Calculated properties

Formula; Symmetry; Case; Theory; Specific surface energy [J/m2]
ScCu4Al; Cmmm; (010) surface; r2SCAN meta-GGA; 1.60
La12Ga20O47S; P1; (-111) surface; r2SCAN meta-GGA; 1.10